Computed values

Calculations on a single Ru adatom at an A step (with a square microfacet) of Hf(0001) with RPBE (remark: the same calculation in r2SCAN+rVV10 missed its lab check on metal adatoms; the slab's magnetism may be an artefact) yield an adatom adsorption energy at the lower step edge, referenced to the isolated atom (negative if bound) of -7.072 eV.